InSb3O6 (Pbca, #61) by r²SCAN+rVV10 -> shear modulus 35 GPa, Young's modulus 83 GPa
aluminum antimonate (AlSbO4) (Cmm2, #35) by r²SCAN -> formation energy -2.29 eV/atom
Cu2ZnO4 (I4_1/amd, #141) by r²SCAN+U -> lattice thermal conductivity along a at 300 K by the Boltzmann equation in r2SCAN+U 32.90 W/(m K), lattice thermal conductivity along b at 300 K by the Boltzmann equation in r2SCAN+U 32.90 W/(m K), lattice thermal conductivity along c at 300 K by the Boltzmann equation in r2SCAN+U 7.15 W/(m K), lattice thermal conductivity in its best direction at 300 K by the Boltzmann equation in r2SCAN+U 32.90 W/(m K), free path beyond which half of the heat is carried at 300 K by the Boltzmann equation in r2SCAN+U 50.3 nm, mean lattice thermal conductivity with one isotope of each element at 300 K by the Boltzmann equation in r2SCAN+U 25.35 W/(m K)
Cu2Be13Te14 (P3m1) by HSE06 -> calculated least direct gap 2.18 eV
KIn4SnTe6 (P-3m1) by r²SCAN+rVV10 -> net magnetic moment 0.00 μB/atom
ScSnS3 (R-3, #148) by r²SCAN+rVV10 -> shear modulus 26 GPa, Young's modulus 67 GPa
ZnSb2 (Pna2_1, #33) by r²SCAN+rVV10 -> bulk modulus 47 GPa
CsCdAlAs2 (Pnma) by HSE06+D3 -> net magnetic moment 0.00 μB/atom
Cu2Be3B (R-3m, #166) by r²SCAN -> volume 8.3 Å³/atom
K4Pr2TeSe2S4 (P2, #3), gap: HSE06, wavelength: 589, thickness: 500 by r²SCAN with independent particles and HSE06's gap, at long wavelengths -> long-wave refractive index by independent particles 2.35, long-wave birefringence by independent particles 0.512
HgCdIn4Se8 (F-43m, #216), temperature: 600, bands: hse06, carriers: holes, doping: 19 by phonons at Γ and the response to a field (r²SCAN) -> static permittivity, as AMSET was given it 18.1, polar phonon's effective energy 21 meV
GeTe2 (I-42d), (100) surface by r²SCAN+rVV10 -> surface energy 0.39 J/m2